[r2SCAN+rVV10] Y2CuO2Br3 in P21/m: crystal density = 4.92 g/cm^3, formation energy ΔEcp relative to the most competing phases = 39 meV/atom, cohesive energy = 5.37 eV atom⁻¹
[r2SCAN meta-GGA] PrNiH3 in Cmcm, (110) surface, no spin: surface energy per unit area = 1.15 J m⁻²
[VASP (PBEsol with hybrid band edges)] Ge co-doped with Ga (10^19.8 cm⁻³) and Sn (10^20.7 cm⁻³) and grown at 900 °C: decimal logarithm of the hole number density per cubic centimetre = 19.80, log₁₀ of the concentration of compensating charges in cm⁻³ = 12.51, decimal logarithm of the solubility in atoms per cubic centimetre = 20.67, dopant supersaturation = -0.220 eV
[VASP (PBEsol)] GaAs, doped with 10^19.5 cm⁻³ Be, grown at 480 °C with anion share 0.5 (remark: an upper limit): log₁₀ of the concentration of compensating charges in cm⁻³ = 12